Calculations on a silicon dangling bond with two O back-bonds and one Si back-bond near the SiO₂/Si(111) interface (1.4 Å into the amorphous SiO2 from interface 1, total charge 0, reaction: Si• + NH3 → Si-NH2 + H) with RPBE (remark: one path at one site in one model; the released atom ends up bonded, not free; an end point may not be fully relaxed; more than one step, with one saddle converged; the path dips below its end; not checked against measurements) yield a back-reaction barrier, E_b,rev of 0.75 eV.
Calculations on the etch step (*O)SiF3 + CH3F(g) → *OCH3 + SiF4(g) (CH3F breaking the last Si-O back bond; once the site has reacted with 2 HF) on (101)-oriented α-cristobalite SiO₂ with 4.9 single surface silanol groups per square nanometer (1.63 nm² slab model) with HSE06-D3(BJ)//r2SCAN+rVV10 with a CCSD(T) cluster correction (remark: r2SCAN+rVV10 missed its lab check on barriers; a higher saddle may lie on the way; the saddle covers only a later part of the step; the saddle covers only part of the step) yield a transition-state energy relative to the adsorbed products of 2.74 eV.
Calculations on the reaction GeH3C4H9(g) → GeH2C4H9* + H* (dissociative adsorption) at two bonded surface atoms (bare Si and bare Si) on otherwise H-passivated Si(110) surface (lateral cell area of 1.25 nm²) with HSE06-D3(BJ)//r2SCAN+rVV10 with a CCSD(T) cluster correction (remark: r2SCAN+rVV10 missed its lab check on barriers; other bonds change too; the product isn't quite the equation's) yield a reverse barrier height E_b,rev of 1.31 eV.
With RPBE, we obtain for a near-interface Ga dangling bond with three N back-bonds at Al₂O₃/Al₀.₂₅Ga₀.₇₅N(0001) (0.9 Å into the Al0.25Ga0.75N from interface 1, the Ga face, (0001), of Al0.25Ga0.75N against Al2O3, total charge 0, reaction: Ga-H + HF → Ga-F + H2) (remark: one path at one site in one model; an end point may not be fully relaxed; the products have a lower arrangement; not checked against measurements) a back-reaction barrier, E_b,rev of 0.78 eV and an energy of reaction (final minus initial state) of -0.52 eV.
Calculations on the reaction Si3H8(g) → Si2H5* + SiH3* (dissociative adsorption) at the two atoms of one dimer (bare Ge and bare Ge) on otherwise Cl-covered Ge(001) with a (2×1) reconstruction (lateral cell area of 2.56 nm²) with rev-vdW-DF2//r2SCAN+rVV10 (remark: r2SCAN+rVV10 missed its lab check on barriers; one fragment hasn't reached its own site; other bonds change too) yield a reverse barrier height E_b,rev of 0.10 eV.
Calculations on the etch step (*N)2(*NH)SiF + CH2F2(g) → (*N)2SiF2 + *NH(CH2F) (CH2F2 breaking the Si-N back bond (to *NH)) on β-Si₃N₄(0001) with surface densities of 6.0 NH₂/nm² and 6.0 NH/nm² (A = 1.50 nm² per surface cell) with rev-vdW-DF2//r2SCAN+rVV10 (remark: r2SCAN+rVV10 missed its lab check on barriers; other bonds change too) yield a transition-state energy relative to the final state, E_TS − E_FS of 1.79 eV.
With HSE06-D3(BJ)//r2SCAN+rVV10, we obtain for the reaction BH3(g) → BH2* + H* (dissociative adsorption) at the two atoms of one dimer (bare Ge and bare Ge) on clean Ge0.875Sn0.125(001)-2×1, strained to the lattice of Ge (−1.9%) (2.56 nm² cell) (remark: r2SCAN+rVV10 missed its lab check on barriers; one random arrangement of the alloy; other bonds change too) a reverse barrier height E_b,rev of 0.12 eV.
Calculations on a Si dangling bond backed by two C and one N near the nitrided SiO₂/4H-SiC(11-20) interface (0.6 Å into the 4H-SiC from interface 1, total charge 0, reaction: Si-H + H′2 → Si-H′ + HH′) with HISS (remark: one path at one site in one model; an end point may not be fully relaxed; the same calculation in HSE06 missed its lab check) yield a back-reaction barrier, E_b,rev of 2.00 eV.
With ωB97M-V//r2SCAN+rVV10, we obtain for the ligand transfer Cl* + Sn(acac)2 → acac* + SnCl(acac), which hands acac to a top Hf atom (originally bonded to 4 O and 3 Cl) on surface-chlorinated monoclinic HfO₂(-111) (Cl coverage: 9.2 atoms/nm²) (A = 1.31 nm² per surface cell) (remark: r2SCAN+rVV10 missed its lab check on barriers; a far lower form of the product probably exists; a lower path may exist; includes the strain of a crowded layer; the saddle may be that of another motion) an E_TS − E_products(ads) of 1.17 eV.
Calculations on an O vacancy near the interface of SiO2 on Si0.75Ge0.25(001) strained to Si (0.9 Å into the Si0.75Ge0.25 from interface 1, total charge 0, reaction: Si-Si + HF → Si-F + H-Si) with HISS (remark: one path at one site in one model; not checked against measurements) yield a back-reaction barrier, E_b,rev of 2.66 eV.
Calculations on the reaction AsH2* + H* → AsH* + H2(g) (elimination from an adsorbed fragment; the group's H leaves with the other site's H) at the two atoms of one dimer (Ge-AsH2 and Ge-H) on otherwise H-covered Si(001) with a (2×1) reconstruction (lateral cell area of 2.36 nm²) with rev-vdW-DF2//r2SCAN+rVV10 (remark: not checked against measurements; a spin crossing wasn't calculated; its electronic state is in doubt; the path's product lies well above the lowest) yield a barrier for the back reaction of the adsorbed products of -0.05 eV.
With r²SCAN, we obtain for an O vacancy near the interface of amorphous SiO2 on amorphous InGaZnO4 (1.2 Å into the amorphous InGaZnO4 from interface 2, total charge +2, reaction: H in the O vacancy + H on a nearby anion → the vacancy + H2) (remark: one path at one site in one model; the bonds that change differ from those named; may include a change elsewhere in the stack; not checked against measurements) a back-reaction barrier, E_b,rev of 0.85 eV.